{"compound": "HfZr4Ru", "space_group": "C2/m", "method": "DFT-r2SCAN", "imaginary dielectric function ε2 (interband only) at 0.5 eV": 94, "imaginary dielectric function ε2 (interband only) at 0.75 eV": 51, "imaginary dielectric function ε2 (interband only) at 1 eV": 36, "imaginary dielectric function ε2 (interband only) at 1.25 eV": 32, "imaginary dielectric function ε2 (interband only) at 1.5 eV": 31, "imaginary dielectric function ε2 (interband only) at 2 eV": 25}
{"compound": "YPd2Bi", "space_group": "Pmmn", "method": "DFT-r2SCAN", "imaginary dielectric function ε2 (interband only) at 0.5 eV": 37, "imaginary dielectric function ε2 (interband only) at 0.75 eV": 39, "imaginary dielectric function ε2 (interband only) at 1 eV": 36, "imaginary dielectric function ε2 (interband only) at 1.25 eV": 36, "imaginary dielectric function ε2 (interband only) at 1.5 eV": 32, "imaginary dielectric function ε2 (interband only) at 2 eV": 17}